Computed values

V4MnS8 (F-43m) by r2SCAN → energy of formation -1.1 eV/atom